Computed values

ordered In0.5AlGa0.5O3 (space group R3, rhombohedral) | DFT (PBEsol) (remark: doubtful) | hole effective mass (harmonic mean over directions): 1.931 mₑ
TlPt5Si (space group P4/mmm, tetragonal), In atom occupying a Tl lattice site (In_Tl), at a (001) biaxial strain of +2.25% (ordered structure's axes), site fraction 1/4 | DFT (LDA) (remark: doubtful) | density of states N(E) averaged over approximately EF ± 0.4 eV: 0.457 states/eV per atom
BaSi, (100)-oriented slab, film thickness ~8 Å | DFT (PBEsol) | density of states N(E) averaged over approximately EF ± 0.2 eV: 0.860 states/eV per atom
Mo3TiN2 (space group Imm2, orthorhombic), In atom occupying a Mo lattice site (In_Mo) (site 3 of 3), In doping level: 16.7% | r²SCAN+rVV10 | density of states N(E) averaged over approximately EF ± 0.4 eV: 0.539 states/eV per atom
ordered FeS0.5Se0.5 (space group P4mm, tetragonal), two-dimensional (2D) nanosheet, layer count 3 | rev-vdW-DF2 (remark: doubtful) | E_vac − EF: 4.57 eV
Cd2ZnS3 (space group Imm2), neutral Zn vacancy, 30-atom cell, from the pure elements | vdW-DF-cx (remark: doubtful: it includes the strain energy of another functional's geometry) | formation enthalpy: 4.05 eV
ordered Ge0.25Si0.75 (space group Cmcm, orthorhombic) | DFT (PBE) | theoretical band gap: 0.47 eV
rock salt PbTe(001) slab, 13.1 Å thin film | HSE06@PBE | E_vac − E_VBM: 4.90 eV [observed: PbTe (Fm-3m): ionisation energy 5 eV (sum of gap and electron affinity)]
ordered InSe0.5S0.5 (space group R3m, rhombohedral), two-dimensional (2D) nanosheet, layer count 4 | HSE06@PBE (remark: doubtful) | E_vac − E_VBM: 5.66 eV
MoW2Si6(001) slab (space group C222, orthorhombic), 6.6 Å thin film | HSEsol | E_vac − EF: 4.41 eV
MnCoB2 (space group Pmn21) | SevenNet-l3i5 (machine-learned potential) | Voigt–Reuss–Hill shear modulus: 103.6 GPa | VRH-averaged elastic modulus E: 275.6 GPa
Ga3SbS4 (space group I4/mmm), Sn substituting for Sb, 1 in 4 | DFT (PBEsol) | density of states N(E) averaged over approximately EF ± 0.4 eV: 0.397 states/eV per atom
Mo3NaSe3(0001) slab (space group P63/m, hexagonal), 6.7 Å thin film | DFT (PBEsol) | E_vac − EF: 4.25 eV
rhombohedral AlBiO3 | DFT (PBEsol) | mean atomic volume: 11.0 Å³ per atom
Tl2O, sheet | hybrid DFT (HSE06) | EA: 3.67 eV
GaAlScLaO6 (space group R3, rhombohedral) | MACE-MPA-0 (machine-learned potential) | mean atomic volume: 11.2 Å³ per atom